{"formula": "O8Si3Sn", "sg": "P-4m2", "xc": "MVS", "remark": "doubtful", "hole mass (harmonic mean over directions) [m_e]": 2.264}
{"formula": "As3Ga3InP", "sg": "P1", "xc": "DFT-r2SCAN", "formation energy [eV/atom]": -0.42}